Simulation summary

formula, case, theory, remark, result
gas-phase dissociative ionization e⁻ + Al(O)Me → AlMe⁺ + O + 2 e⁻, -, r2SCAN-D4//ωB97X-D3(BJ), not checked against measurements, "Eth (thermochemical, 0 K) 12.98 eV"
two-step iridium thermal ALD on an Ir(111) substrate with an IrF6–AlH3(N(CH3)3) pulse sequence, "doses: 10 Pa for 2 s then 100 Pa for 10 s, with 5 s purges", a mean-field microkinetic model on optB88-vdW//rev-vdW-DF2 (worse than guessing on published processes), "this model missed its lab check; no growth of Ir, with solid AlF3 favoured; that may be false, as this functional puts deposition too far uphill; the co-reactant alone keeps depositing its own metal", net Ir loading per cycle at T = 200 °C 0.00 atoms/nm²
one N atom replacing one O atom in amorphous In-Ga-Zn oxide (In:Ga:Zn atomic ratio 10:1:1), "O site, original bond lengths 1.86 Å (Ga) and 2.18, 2.24, 2.28 Å (In)", HSE06, "a learned potential made the glass; not checked against measurements, and a related check on crystals missed; one site in one model", "energy of reaction of ½N2 with the oxygen vacancy of charge 0 to give a filled site of charge -1 (Fermi level at the bottom of the conduction band, negative if energetically favourable) 0.04 eV; energy of reaction of ½N2 with the oxygen vacancy of charge +2 to give a filled site of charge -1 (Fermi level at the bottom of the conduction band, negative if energetically favourable) 0.43 eV"
SiCl4 on α-cristobalite SiO2(101) with 4.9 single silanols per nm², "molecular adsorption, coverage 0.61 nm⁻²", r2SCAN+rVV10, this method missed its lab check, E_ads (negative for stable adsorption) -0.42 eV
an adlayer of N(CH3)3 on Co(0001), 0.85 nm² cell, r2SCAN+rVV10//rev-vdW-DF2, not checked against measurements, "adsorption energy per adsorbate averaged over the adlayer, 1.2 per square nanometre, negative if bound -1.21 eV; adsorption energy per adsorbate averaged over the adlayer, 2.4 per square nanometre, negative if bound -0.97 eV"
perovskite SrTiO3 with 1 La for Sr and 1 Al for Ti in 4 formula units, "lowest arrangement found, (111) film at +2% biaxial strain, space group P1, pseudocubic axes a ≤ b ≤ c", LDA, "the same calculation in r2SCAN+rVV10 missed its lab check; functionals disagree on how polar it is; for one orientation of the dopants; the cell is polar, so this may be a frozen ferroelectric's response; r2SCAN+rVV10 missed a lab check of how strain shifts anatase's soft mode; omits the quantum motion that keeps real SrTiO3 non-polar", polar soft-mode frequency ωSM along a 64 cm-1; frequency of the soft mode polarized along b 64 cm-1; soft phonon frequency for polarization along c 138 cm-1; soft-mode fraction of the ionic dielectric constant along a 0.20; soft-mode fraction of the ionic dielectric constant along b 0.52; Δε_soft/ε_ion along c 0.33
gas-phase ligand-exchange reaction NbCl5 + SiH3N(CH3)2 → Nb(N(CH3)2)Cl4 + SiH3Cl, -, ωB97M-V//ωB97X-D3(BJ), not checked against measurements, enthalpy change of the reaction at 298 K -50.0 kJ/mol; Gibbs free energy of reaction at 100 °C and 1 bar -50.1 kJ/mol; Gibbs free energy of reaction at 200 °C and 1 bar -49.8 kJ/mol; Gibbs free energy of reaction at 300 °C and 1 bar -49.6 kJ/mol; Gibbs free energy of reaction at 400 °C and 1 bar -49.2 kJ/mol
CsCl-type RhAl(110) with one surface Rh vacancy per cell, surface cell area 100 Å², r²SCAN, not checked against measurements; a wider cell would probably scatter more, k∥-conserving fraction of electron reflection 0.86; interband reflection probability of electrons 0.11
gaseous Co(NMe2)2, name: bis(dimethylamido)cobalt, r2SCAN-D4//ωB97X-D3(BJ), "not checked against measurements; not a one-electron transition, so may not be a spectrum's first strong band", EA_vert 1.01 eV; vertical detachment energy of the anion 1.13 eV
amorphous In-Zn oxide (In:Zn = 1:1), "O atom (bonded to 3 In and 1 Zn; to 2 In and 2 Zn without the defect; 2.53 Å from the defect) at interstitial H (charge -1; as H on metal; nearest metals Zn at 1.6 Å, In at 1.9 Å, Zn at 2.4 Å, Zn at 2.7 Å and In at 2.8 Å)", HSE06 on r2SCAN geometries, such values missed their lab check; a learned potential made the glass; usually not the lowest form at this charge, ¹⁷O quadrupole coupling constant (C_Q) -3.10 MHz
hydroxylated α-Al2O3(0001) slab carrying 15.3 bridging OH groups per square nanometer of surface, "Cl atom (in HCl, which has no bond to the surface; bonded to H; accepting an H bond from O, donating an H bond to O) of reacted PCl3 (split into Cl2P (on O) and HCl (with H from the slab, with no bond to the surface)), surface coverage 0.73 nm⁻²", r2SCAN ΔSCF on r2SCAN+rVV10 geometries, "its lab check passed, but had no case like this; other products may be lower", chlorine 2p3/2 ionisation energy referred to the adsorbate-free surface's vacuum level after calibration against a single measured line 202.93 eV
clean TiN(100), "MoOF4 adsorbed, 1.16 nm² supercell", r2SCAN+rVV10, not checked against measurements, molecular adsorption energy (negative if bound) -5.26 eV
Bi-substituted polar orthorhombic ZrO2 with Bi on 18.8% of cation sites and 4.69% of the O sites vacant to compensate it, "stress-free, one Zr26Bi6O61 SQS, monodomain, 1 = long axis, 3 = polarization direction with fluorite as the nonpolar reference", r²SCAN, not checked against measurements; a more distorted form of the stress-free polar phase is lower, e33 -0.92 C/m2; e31 -1.99 C/m2; e32 -2.06 C/m2; e15 -0.39 C/m2; e24 0.38 C/m2
Ge(100)-2×1 saturated with one OH and one H per dimer (OH groups aligned on one side of the row), "band of the Si-O stretch of O bonded to Ge and Si (mixed with the Ge-O stretch of O bonded to Ge and Si; one mode per cell) at the reacting site after the step O-H* + SiMe3(NMe2) → O-SiMe3* + HNMe2, cell area 1.3 nm²", rev-vdW-DF2, the product may have lower forms, harmonic frequency ω 854 cm-1
S⁻ + Y channel in DEA to gaseous YS, -, PBE0-D3(BJ)//ωB97X-D3(BJ), not checked against measurements; an atom's spin-orbit lowering may be too small, "Eth (thermochemical, 0 K) 3.41 eV"
gas-phase HfF(OH)2 fragmenting into Hf(OH)2 and atomic fluorine, -, PBE0-D3(BJ)//ωB97X-D3(BJ), not checked against measurements, "bond strength (BDE, 0 K) 6.72 eV"
free-standing wurtzite (P6_3mc) AlN(0001) slab with 2 cation layers, "2×2 cell, with 1 × (N³⁻ added on the positive face and N³⁻ taken off on the negative face) per 33 Å² cell, faces named by its polarization as cut", r2SCAN on r2SCAN+rVV10 geometries, "not checked against measurements; unsure, as the film's gap is nearly or fully closed in r2SCAN+rVV10; the film left that phase as it relaxed, and what it became depends on the search; the phase may yet survive in DFT", "surface excess energy per unit area relative to the parent crystal, averaged over both sides 3.249 J m⁻²; energy above the bulk wurtzite phase (P63mc) 1689.6 meV per cation; vacuum level offset ΔE_vac (positive polar face minus negative polar face) 0.50 eV"
solid Zr(C9H18NO)3(NMe2) (C9H18NO has SMILES CC(C)(C)N=C([O-])C(C)(C)C), "crystalline molecular solid, P21/c, 4 formula units per primitive unit cell, crystallographic disorder removed in the model", rev-vdW-DF2, -, mean Zr–O bond distance 2.120 Å; mean Zr–N bond distance 2.235 Å; min. intermol. H-H dist. 2.15 Å; shortest intermolecular carbon–hydrogen contact distance 2.82 Å; min. intermol. C-C dist. 3.49 Å
free-standing (-111) slab of monoclinic (P21/c) HfO2 with 5 cation layers, NH3 uptake: 1 per 44 Å² per face, r2SCAN+rVV10, not checked against measurements, average metal–NH3 bond length of surface μ_1-NH3 2.35 Å; average Bader charge per surface NH3 with 1 cation neighbor 0.07 e; average bond length of 2-fold coordinated surface O 2.01 Å; average Bader charge of 2-fold coordinated surface O -1.26 e; average bond length of 3-fold coordinated surface O 2.14 Å; average Bader charge of 3-fold coordinated surface O -1.33 e
a-In–Ga–Zn–O with cation ratio In:Ga:Zn = 2:1:1, "In atom (bonded to 6 O at 2.06 to 2.61 Å), defect-free quenched configuration #3", LAK on r2SCAN geometries, "such values missed their lab check, which had only other elements; a learned potential made the glass", ¹¹⁵In NMR quadrupolar coupling parameter C_Q 301 MHz
the gas-phase dissociative electron attachment e⁻ + SiMe2(nPr) → SiMe(nPr)⁻ + CH3, -, PBE0-D3(BJ)//ωB97X-D3(BJ), not checked against measurements, "Eth (thermochemical, 0 K) 2.22 eV"
aniline adsorbed on a free monolayer of WS2, "molecular adsorption, coverage 0.72 nm⁻²", ωB97M-V//r2SCAN+rVV10, not checked against measurements, E_ads (negative for stable adsorption) -0.74 eV
H-covered Si(100)-(2×1) at 1 ML (one H per dimer atom), "reaction Si-H* + SiMe3(NMe2) → Si-NMe2* + SiHMe3 (ligand's swap with surface hydrogen), 1.18 nm² surface cell", r2SCAN+rVV10, -, "Si–N distance for the bond formed in the reaction, in the product 1.73 Å"
Al-doped α-PbO2-type TiO2 (2 Al_Ti + 1 V_O per 12 f.u.), "one SQS supercell, lattice and ions fully relaxed", PBEsol, the same calculation in r2SCAN+rVV10 missed its lab check; these methods wrongly put other TiO2 phases below rutile; the α-PbO2-type cell's phonons weren't tested, energy relative to rutile 6.7 meV per formula unit